Crystal, Symmetry, System, Method, Remark, Result
BeCdSe2, Pmc2_1, "(010) facet, 7.0-Å-thick slab", HSE12s, -, VBM depth below vacuum 6.06 eV
NbWS3Te, Pm, "neutral Te-on-W antisite, 36-atom cell, from the pure elements", optB86b-vdW, doubtful: it includes the strain energy of another functional's geometry, defect formation enthalpy ΔHf 3.61 eV
Fe5WSi4, P4/mmm, "(110) facet, 3.8-Å-thick slab", r²SCAN, doubtful: it includes the strain energy of another functional's geometry, surface formation energy 2.15 J/m²
Ti2PtNiSi2, R3m, "Y substituting for Ti (10-fold site), 1 in 8", r2SCAN+SOC, -, calculated largest Eg near the Fermi energy 0.945 eV; calculated energy of the lowest unoccupied state relative to the highest occupied state 0.000 eV
MgCu3Zn9, P-1, "neutral vacancy on the Zn sublattice (VZn) (12-fold site), supercell size: 26 atoms", HSE, -, density of states within about 0.4 eV of the Fermi energy 0.190 states/eV per atom
GdPtP, P-6m2, "(11-20) facet, 4.1-Å-thick slab", r²SCAN, -, work function Φ 3.83 eV
ZrIr2In, I4/mmm, "(100) facet, 4.3-Å-thick slab", v2-sregTM, -, work function Φ 4.09 eV
Sr3Hf3HO8, P1, close pair, BEEF-vdW, doubtful: it includes the strain energy of another functional's geometry, energy change ΔE on forming the pair from isolated defects -0.929 eV